DFT results

| formula | system | functional | remark | adsorbate binding energy E_b (more negative = stronger binding) [eV] |
|---|---|---|---|---|
| HNMe2 adsorbed on dried amorphous SiO2, with strained, exposed Si and 1.4 free OH per nm² | non-dissociative adsorption, θ = 0.69 nm⁻² | RPBE-D3//r2SCAN+rVV10 | the same calculation in r2SCAN+rVV10 missed its lab check; one small patch, and a learned potential made the glass; the surface is metastable, as it has a lower form | -1.79 |